formula	method	remark	result
MgB2 (10-11) grown on TiO2 (100) (P4_2/mnm)	r2SCAN+rVV10	this method failed a lab check: work of separation	work of separation 1.51 J/m²
Ni3S2 (10-11) grown on Pb2ZrTiO6 (110) [perovskite (100)]	r2SCAN+rVV10	this method failed a lab check: work of separation	work of separation 1.12 J/m²
Ti3Al (20-21) grown on ZnGa2Se4 (100)	r2SCAN+rVV10	this method failed a lab check: work of separation	work of separation 1.92 J/m²
KF (100) grown on Ga2Se3 (010)	r2SCAN+rVV10	-	work of separation 0.40 J/m²; shortest distance across 1.87 Å; interface dipole -1.64 eV
cubic ZnS (110) grown on Si3Ge (112) [diamond structure (110)]	r2SCAN+rVV10	-	work of separation 1.97 J/m²; shortest distance across 2.25 Å; interface dipole -0.35 eV
Pt(001) on NaCl(001) (rock salt structure)	r2SCAN+rVV10	this method failed a lab check: a work of adhesion's change between two substrates	work of separation 0.59 J/m²; work of adhesion (at most twice the metal's surface energy) 0.59 J/m²; contact angle 140 degrees
RbTbS2 (10-14) grown on ZnAs2 (010)	r2SCAN+rVV10	-	work of separation 0.33 J/m²; shortest distance across 3.08 Å; interface dipole -0.16 eV
Pnma IrGe(001) on I41/a CaMoO4(001)	r2SCAN+rVV10	this method failed a lab check: work of separation	work of separation 0.55 J/m²
NiSi2 (110) grown on NiMnSb (100)	r2SCAN+rVV10	-	work of separation 2.80 J/m²; shortest distance across 2.13 Å; contact potential 0.84 eV
Cu (111) on top of Li2O (110)	r2SCAN+rVV10	this method failed a lab check: a work of adhesion's change between two substrates	work of separation 1.11 J/m²; work of adhesion (at most twice the metal's surface energy) 1.11 J/m²; contact angle 114 degrees
GaAs (110) grown on ZnSnP2 (110)	r2SCAN+rVV10	-	work of separation 1.81 J/m²; shortest distance across 2.34 Å; interface dipole -0.08 eV
Ag (111) on top of Ta-terminated tungsten carbide-type TaN (10−11)	r2SCAN+rVV10	-	work of separation 2.95 J/m²; work of adhesion (at most twice the metal's surface energy) 2.48 J/m²; contact angle 0 degrees; spacing 2.46 Å
Ir (001) on top of CaZrO3 (001)	r2SCAN+rVV10	this method failed a lab check: a work of adhesion's change between two substrates	work of separation 2.10 J/m²; work of adhesion (at most twice the metal's surface energy) 2.10 J/m²; contact angle 114 degrees
Pm-3m ScPd3(110) on C2/m MgV2O6(001)	r2SCAN+rVV10	this method failed a lab check: work of separation	work of separation 1.45 J/m²
CuMnAs (100) grown on SiB3 (110)	r2SCAN+rVV10	this method failed a lab check: work of separation	work of separation 2.16 J/m²
Bi (0001) on top of Y2Si2O7 (110)	r2SCAN+rVV10	this method failed a lab check: a work of adhesion's change between two substrates	work of separation 0.33 J/m²; work of adhesion (at most twice the metal's surface energy) 0.33 J/m²; contact angle 86 degrees